Q: What does r²SCAN+SOC give for a two-dimensional structure of BiTeI (bismuth telluroiodide) (space group P3m1) (2-layer slab)?
A: The direction-averaged hole mass mh (harmonic mean) is 0.718 m_e.

Task: estimate the PBEsol result for Cd3HgZn2Te6 (space group P1).
Answer: direction-averaged hole mass mh (harmonic mean) 0.113 m_e and E_mix (ref. Cd2ZnTe3 and Hg2ZnTe3, both Cc) 0.946 meV/atom

Task: estimate the PBEsol+D3(BJ) result for GaAl5P2As4 (space group Cm).
Answer: direction-averaged hole mass mh (harmonic mean) 0.231 m_e

Q: What does GFN1-xTB (tight binding) give for Cu3AgBr4 (space group P-43m)?
A: The direction-averaged hole mass mh (harmonic mean) is 2.316 m_e, the isotropic shear modulus μ (Hill approximation) is 9.03 GPa, the VRH Young's modulus is 25.48 GPa, the max. Γ phonon freq. (computed cell) is 179.8 cm-1, the E_mix (ref. AgBr and CuBr, both F-43m) is -8.313 meV/atom and the VRH Poisson's ratio is 0.411.

Q: What does PBE give for KNa3Te2 (space group P-4m2) (remark: doubtful)?
A: The direction-averaged hole mass mh (harmonic mean) is 0.892 m_e.

Task: estimate the PBE result for YGaAl2O6 (space group R32) (remark: doubtful).
Answer: direction-averaged hole mass mh (harmonic mean) 0.814 m_e

Q: What does PBEsol give for Li2S3 (space group Cmc21)?
A: The direction-averaged hole mass mh (harmonic mean) is 1.131 m_e.

Q: What does PBEsol give for In4ScAlAs6 (space group P3m1)?
A: The direction-averaged hole mass mh (harmonic mean) is 0.129 m_e.

Q: What does PBE give for ZrSiGeO6 (space group P2) (remark: doubtful)?
A: The direction-averaged hole mass mh (harmonic mean) is 2.681 m_e.

Q: What does rVV10 give for Ge4STe3 (space group Pm)?
A: The direction-averaged hole mass mh (harmonic mean) is 0.172 m_e, the isotropic shear modulus μ (Hill approximation) is 18.80 GPa, the VRH Young's modulus is 47.56 GPa, the max. Γ phonon freq. (computed cell) is 228.1 cm-1 and the VRH Poisson's ratio is 0.265.

Task: estimate the r2SCAN result for GaBAl2N4 (space group Pm).
Answer: direction-averaged hole mass mh (harmonic mean) 0.677 m_e

Q: What does PBE give for YGaO3 (space group R3c)?
A: The direction-averaged hole mass mh (harmonic mean) is 2.785 m_e, the isotropic shear modulus μ (Hill approximation) is 63.21 GPa, the VRH Young's modulus is 163.1 GPa, the max. Γ phonon freq. (computed cell) is 629.3 cm-1, the E_mix (ref. Y2O3 and Ga2O3, both R-3c) is 15.65 meV/atom and the VRH Poisson's ratio is 0.290.

Task: estimate the r²SCAN+rVV10 result for a two-dimensional structure of Sb4Se3Te3 (space group P2/m) (number of layers: 1) (remark: doubtful).
Answer: direction-averaged hole mass mh (harmonic mean) 0.199 m_e

Q: What does PBEsol give for HfSnS4 (space group Imma)?
A: The direction-averaged hole mass mh (harmonic mean) is 0.320 m_e, the isotropic shear modulus μ (Hill approximation) is 25.86 GPa and the VRH Young's modulus is 64.03 GPa.

Task: estimate the PW91 result for LaSi2TaO8 (space group I-4m2) (remark: doubtful).
Answer: direction-averaged hole mass mh (harmonic mean) 1.305 m_e

Q: What does GLLB-SC give for WTe2 (tungsten ditelluride) (space group R3m)?
A: The direction-averaged hole mass mh (harmonic mean) is 0.595 m_e.